Calculated properties

| Compound | Case | Method | Mean length of its Cl-Ru bonds to the surface (before the kick) [Å] | Bader partial charge on the recoil chlorine atom before it is kicked [e] | Mean Bader charge on the bonded Ru neighbors before the kick [e] |
|---|---|---|---|---|---|
| initially clean Ru(0001) surface with Cl at a coverage of 4.0 × 10¹⁴ cm⁻² | recoil ejection of Cl from the surface, 0.76 nm² slab at 0 K, outermost Cl launched along the outward normal, 3 bonds to substrate Ru | DFT (r2SCAN) | 2.49 | -0.46 | 0.10 |